Formula & Symmetry & Case & Functional & Remark & Result \\
\hline
I_S-doped cubic ZnS (F-43m) at 6.25% S-site occupancy (1.6×10^21 cm^-3) & - & without spin-orbit coupling, periodic arrangement of neutral dopant atoms, undoped bulk r2SCAN cell dimensions & HSE06 on r2SCAN geometries & not checked against measurements & dopant scattering potential for electrons (rms matrix element times cell volume, between states 1.17 Å⁻¹ apart and 1.21 eV from the band edge) 38 eV Å³ \\
monoclinic hafnium oxide & P2$_{1}$/c & (N$_\text{O}$ + Sc$_\text{Hf}$) complex, charge +1, spin 1/2, on the O site with 3 Hf at a mean 2.08 Å, about C1 symmetry, nucleus: Hf with 7 O at 2.03 to 2.25 Å, 3.09 Å from the atom with the most spin & DFT-HSE06 & - & net spin on the atom (in its Voronoi cell) 0.010 electrons; net s spin on the atom (in its PAW sphere) 0.001 electrons; net p spin on the atom (in its PAW sphere) 0.001 electrons; net d spin on the atom (in its PAW sphere) 0.008 electrons \\